DFT results

We ran DFT-PBEsol on tetragonal LiSrAl2InP4 [P-42m] and found that its formation energy from the elements is -0.50 eV per atom.

When ZnHfO3 [R3c] is calculated with DFT-PBE, the average volume per atom is 11.9 Å^3/atom.

We ran DFT-PBEsol on α-germanium monotelluride (11-20) [R3m] (8.3 Å film) and found that its electron affinity χ is 4.09 eV. In experiments on GeTe (R3m), the electron affinity is 4.2 eV (2e+20 carriers per cm³, from Al-Al2O3-GeTe junction, tunnelling).

When the (11-20) surface of CaAl2Si2 [P-3m1] (6.2 Å film) is calculated with PBEsol+D3, the workfunction is 4.20 eV.

We ran HSE06@PBE on orthorhombic MgZn3O4 (010) [Amm2] (11.9 Å film) (remark: doubtful: the step to a band edge, which was taken from another method's bands, may not hold here) and found that its workfunction is 6.24 eV.

We ran DFT-PBE on hexagonal ZrTaN2 (11-20) [P-6m2] (4.6 Å film) and found that its electronic density of states near the Fermi level (within about 0.2 eV) is 0.793 states/eV per atom.

When orthorhombic FePtNi2 (110) [Pmmm] (8.4 Å film) is calculated with DFT-PBEsol, the surface formation energy is 2.06 J m-2.

We ran PBE+D3(BJ) on orthorhombic InBAsP (100) [Pmn21] (7.4 Å film) and found that its valence band maximum below the vacuum level is 5.17 eV.

We ran PET-OMAD-S (machine-learned potential) on a neutral Cs interstitial in Cs2HgGeCl6 [Amm2] (30-atom cell, from the pure elements) and found that its energy of formation is -0.89 eV.

When trigonal Al2Cu (10-10) [P-3m1] (14.7 Å film) is calculated with DFT-PBEsol, the avg. NN distance r_NN is 2.496 Å, the slab thickness between the outermost nuclei is 13.56 Å and the shortest interatomic contact is 2.465 Å.

We ran DFT-PBE on the (11-20) surface of FeCoNi [P3m1] (5.0 Å film) and found that its workfunction is 4.31 eV.

We ran DFT-PBE on neutral antisite niobium on the titanium sublattice (NbTi) in rhombohedral TiNbC2 [R-3m] (28-atom cell, from the pure elements) and found that its energy of formation is 0.55 eV.

We ran MACE-MPA-0 (machine-learned potential) on trigonal NiZnInBi [P3m1] and found that its lowest zone-center optical phonon frequency (negative if imaginary) is 89.05 1/cm.

When a freestanding sheet of 1T-titanium diselenide [P-3m1] (1 layer) is calculated with DFT (LDA), the workfunction is 5.48 eV.

When rhombohedral Ge2SiC (11-20) [R3m] (5.3 Å film) is calculated with DFT-PBE (remark: doubtful), the electronic density of states near the Fermi level (within about 0.2 eV) is 0.140 states/eV per atom.

We ran r²SCAN+rVV10 on a neutral vacancy on the selenium sublattice (VSe) (site 2 of 3) in trigonal W2SSe3 [P3m1] (24-atom cell) and found that its calculated maximum gap around the Fermi energy is 0.690 eV and its calculated E_LUMO − E_HOMO is 0.690 eV.